Simulation summary

[r²SCAN+rVV10] tetragonal P42/nmc phase of Hf0.5Zr0.5O2 with Y (6.25% of cation sites) and Sc (6.25% of cation sites), charge-balanced by vacancies on 3.12% of the O sublattice, stress-free, one quasi-random Hf14Zr14Y2Sc2O62 cell (remark: the tetragonal cell is distorted, and is tetragonal only on average): mean Bader charge of Y = 2.26 e, mean Bader charge of Hf = 2.73 e, mean Bader charge of Zr = 2.69 e, mean Bader charge of Sc = 2.13 e, mean Bader charge of O = -1.37 e